Calculated properties

When Cu₇Co in Fm-3m is calculated with HISS (remark: not the ground state), the net moment is 0.26 μB/atom.